Computed values

According to transition-state theory on PBEsol with r²SCAN+rVV10's prefactor, one adsorbed S atom on the bare (10$\bar{1}$0) surface of AlN (remark: the same calculation in r2SCAN+rVV10 missed its lab check on barriers; assumes that the spin changes freely along the path) has a jump rate per path in the next-easiest direction after the easiest at 25 °C of 7.4e-19 s⁻¹, a jump rate per path in the next-easiest direction after the easiest at 100 °C of 1.7e-12 s⁻¹, a jump rate per path in the next-easiest direction after the easiest at 250 °C of 2.9e-05 s⁻¹ and a jump rate per path in the next-easiest direction after the easiest at 400 °C of 0.30 s⁻¹. According to transition-state theory on rev-vdW-DF2, one adsorbed Ni atom on the bare (110) surface of RuO$_{2}$ (remark: the same calculation in r2SCAN+rVV10 missed its lab check on barriers) has a jump rate per path in the next-easiest direction after the easiest at 25 °C of 1.6e-11 s⁻¹, a jump rate per path in the next-easiest direction after the easiest at 100 °C of 1.1e-06 s⁻¹, a jump rate per path in the next-easiest direction after the easiest at 250 °C of 0.38 s⁻¹ and a jump rate per path in the next-easiest direction after the easiest at 400 °C of 450 s⁻¹. According to transition-state theory on RPBE with r²SCAN+rVV10's prefactor, a Bi adatom on W(100) (remark: the same calculation in r2SCAN+rVV10 missed its lab check on barriers) has a jump rate per path in the next-easiest direction after the easiest at 25 °C of 4e-05 s⁻¹, a jump rate per path in the next-easiest direction after the easiest at 100 °C of 0.095 s⁻¹, a jump rate per path in the next-easiest direction after the easiest at 250 °C of 670 s⁻¹ and a jump rate per path in the next-easiest direction after the easiest at 400 °C of 91000 s⁻¹. At the transition-state theory on rev-vdW-DF2 with r²SCAN+rVV10's prefactor level, a single In adatom on clean NiSi(010) (Pnma setting with b as the shortest axis) (remark: the same calculation in r2SCAN+rVV10 missed its lab check on barriers; probably depends on the cell's size; the thin slab distorts; the surface is metastable, as it has a lower form) shows a jump rate per path in the next-easiest direction after the easiest at 25 °C of 910 s⁻¹, a jump rate per path in the next-easiest direction after the easiest at 100 °C of 83000 s⁻¹, a jump rate per path in the next-easiest direction after the easiest at 250 °C of 1.4e+07 s⁻¹ and a jump rate per path in the next-easiest direction after the easiest at 400 °C of 2.5e+08 s⁻¹.